With r2SCAN meta-GGA, we obtain for La6ScTl in Fm-3m an energy of formation of -0.1 eV per atom.